{"compound": "tetragonal Ca3Pd2Ag", "space_group": "P4/mmm", "system": "neutral silver vacancy defect, 24-atom cell", "method": "DFT (LDA)", "density of electronic states g(E) within roughly 0.4 eV on either side of the Fermi level [states/eV per atom]": 0.415}